Computed values

Task: estimate the LDA on r2SCAN+rVV10 geometries result for a free-standing (010) film of 6 cation layers cut from monoclinic (P21/c) ZrO2 (with 2 × (O replaced by NH) on each face per 27 Å² cell) (remark: not checked against measurements; sensitive to the arrangement of H).
Answer: absolute difference in E_vac between the top and bottom surfaces 0.00 eV